Calculated properties

Crystal  Case  Functional  Remark  Result
aqueous cleavage of the Ge-O bond of GeH2(GeH3)-OH (a cluster model of germanium) by water  in neat water with 3 additional explicit waters, associative route  PBE0-D3(BJ)/SMD//B3LYP-D4  this method missed its lab check  ΔG‡ at 25 °C (maximum rise in G from the reactants or any prior minimum) 97.1 kJ mol⁻¹; lg(k/s⁻¹) per bond from Eyring theory in pure H2O at 25 °C -4.2
perovskite CaTiO3 with 2 K for Ca and 2 Ta for Ti in 8 formula units  one quasi-random cell, stress-free, space group Cc, pseudocubic axes a ≤ b ≤ c  PBEsol on r²SCAN+rVV10 geometries  not checked against measurements  mean Ti Born charge Z* parallel to a 6.78 e; ⟨Z*bb⟩ of Ti 6.78 e; average c-axis Born charge of titanium 6.03 e; mean Ta Born charge Z* parallel to a 7.81 e; ⟨Z*bb⟩ of Ta 7.81 e; average c-axis Born charge of tantalum 7.30 e
initially clean Al(111) with 10.9 Br atoms added per nm²  recoil ejection of AlBr2 from the surface, outward normal recoil of the entire AlBr2 group, E = 1.834 eV (2 Al-Br bonds to the substrate, Al depth 2.06 Å from the topmost atom), 0.83 nm² lateral cell, 0 K, 1 trajectory, ejected fragment = kicked atoms + ligands carried along − any that split off  r²SCAN molecular dynamics  may be off, as the trajectory didn't conserve energy well  surface-ward force on the departing fragment at 1441.51 fs -0.34 eV/Å; surface-ward force on the departing fragment at 1558.38 fs 0.30 eV/Å
Al0.25Ga0.75N(0001) with an overlayer of Al2O3  Ga atom (bonded to 1 H at 1.66 Å, 3 N at 1.97 to 2.04 Å and 1 O at 2.01 Å; bonded to the added H; 0.8 Å into the Al0.25Ga0.75N from the interface at the Ga face (0001) of Al0.25Ga0.75N) at interstitial H (charge -1; 0.3 Å into the amorphous Al2O3 from the interface at the Ga face (0001) of Al0.25Ga0.75N) in a stack  HSE06 ΔSCF  atoms' shifts narrowly missed their lab check; one small model of the interface; the glass has partly ordered  Ga 2p core-level shift relative to the mean binding energy inside defect-free Al0.25Ga0.75N -0.36 eV
Cl-modified α-Al2O3(0001) (O → 2 Cl, 5.1 nm⁻², from the bare surface)  recoil ejection of AlCl2 from the surface, outward normal recoil of the entire AlCl2 group, E = 4.294 eV (2 Al-Cl bonds to the substrate, Al depth 1.59 Å from the topmost atom), 1.37 nm² lateral cell, 0 K, 1 trajectory, ejected fragment = kicked atoms + ligands carried along − any that split off  r²SCAN molecular dynamics  may be off, as the trajectory didn't conserve energy well  surface-ward force on the departing fragment at 20.04 fs 2.65 eV/Å; surface-ward force on the departing fragment at 41.04 fs 3.17 eV/Å; surface-ward force on the departing fragment at 74.04 fs 2.43 eV/Å
SiHCl3 adsorbed on Si-terminated tetragonal WSi2(112) precovered with 14.5 Si per nm²  1.24 nm² cell  RPBE//rev-vdW-DF2  the same calculation in rev-vdW-DF2 missed its lab check on clean surfaces; an adsorbed state may be short-lived; the search may have missed a lower arrangement of the layer  ΔE_ads (negative for stable adsorption) 0.22 eV; change in adsorption energy relative to the clean surface (positive = weaker binding) 0.00 eV
reaction Co(iPr-dad)2* → Co(CH3CH(CH3)NCHCNCH(CH3)CH3)(iPr-dad)* + H* on Si-terminated CoSi2(111) precovered with 6.1 H per nm²  1.49 nm² cell, iPr-dad: 1,4-diisopropyl-1,4-diazabutadiene  rev-vdW-DF2  this method missed its lab check on clean surfaces' barriers  ETS − EIS, with the adsorbed reactant as initial state 1.14 eV; TS energy shift, covered minus clean surface, gas-referenced 0.51 eV
BAs (space group F-43m) doped with O to 2.3×10²¹ cm⁻³ (6.25% substitution of As)  ordered neutral dopants, lattice constants fixed at pristine r2SCAN values, dopant site symmetry mm2, SOC neglected  DFT (r2SCAN)  not checked against measurements; the valence band edge is ill-defined  shift on doping of the fourth-lowest level into which the valence band edge splits (majority spin) 0.988 eV; spectral weight of the fourth-lowest level into which the valence band edge splits (majority spin) 16 %
B1-phase ZnO with Zr occupying 2.08% of the cation sites and 2.08% of the cation sites vacant for charge compensation  fully relaxed Zn46ZrO48 supercell, one special quasi-random structure  r²SCAN+rVV10  not checked against measurements  cell length a 4.261 Å
thermal ALD of Ni2Al3 on Al-terminated Ni2Al3(10-11) from Ni(iPr-dad)2, then AlCl3, then H2  doses: 10 Pa for 2 s then 100 Pa for 10 s then 100 Pa for 10 s, with 5 s purges, iPr-dad: 1,4-diisopropyl-1,4-diazabutadiene  a mean-field microkinetic model on r²SCAN+rVV10//rev-vdW-DF2 (worse than guessing on published processes)  this model missed its lab check; the precursor already loosens a ligand as it lands; the model has no sink for the precursor's carbon, so any that stays limits growth; no growth of Ni2Al3, with solid AlN favoured; that may be false, as this functional puts deposition too far uphill  net Al gain per ALD cycle at a substrate temperature of 400 °C -0.011 atoms/nm²; net Ni gain per ALD cycle at a substrate temperature of 400 °C -0.0050 atoms/nm²
bare (0001) face of beta-Si3N4  C atom (in C5HF6O2; bonded to 3 F and C; one of 2 alike) of reacted hexafluoroacetylacetone (enol) (split into C5HF6O2 (on N and Si) and H (on N)), surface coverage 0.67 nm⁻²  PBEsol ΔSCF on r²SCAN+rVV10 geometries  its lab check passed, but had no case like this; the surface is metastable, as it has a lower form; other products may be lower  BE(C 1s) relative to E_vac of the surface prior to adsorption (single-line experimental calibration) 297.01 eV
free-standing (010) slab of polar orthorhombic (Pca21) HfO2 with 6 cation layers  polar along c, each face carrying 2 × 2 F in place of 2 O per 26 Å²  r²SCAN on r²SCAN+rVV10 geometries  not checked against measurements; the bare film is only metastable; it may have no barrier to the lower form; only metastable  ΔE per O → 2 F exchange vs. the bare slab (HF in, H2O out, negative if favorable) -2.690 eV